Simulation summary

Ag2Cu2OS (space group Cmm2, No. 35), -2% uniaxial strain along [100] | GGA-PBE | lattice parameter a 6.174 Å | unit cell dimension b 7.735 Å | unit cell dimension c 4.789 Å | mass density 5.676 g/cc | average nearest-neighbor distance 1.990 Å | shortest bond length from S to its first coordination sphere 2.118 Å